Calculated properties

| Formula | Symmetry | System | Method | Remark | Lowest optical phonon at the zone centre (negative if imaginary) [cm⁻¹] |
|---|---|---|---|---|---|
| ScIn₂AlN₄ | P3m1, #156 | using the ScIn₂GaN₄ cell parameters | DFT (PBEsol) | - | 69.54 |
| ReNa₂Cl₆ | R3̄, #148 | - | rVV10 | not the ground state | 54.50 |